First-principles data

compound	space group	functional	net magnetic moment μ [μ_B/atom]
Ti4ON4	I4/m	r²SCAN	0.0
chalcopyrite-type CuPN2	-	r²SCAN+rVV10	0.0